Computed values

Within rev-vdW-DF2, one Al adatom on graphene stretched biaxially by 1.5% (remark: the same calculation in r2SCAN+rVV10 missed its lab check on barriers) is found to have an Ea for hopping along the fast-diffusion direction of 0.095 eV.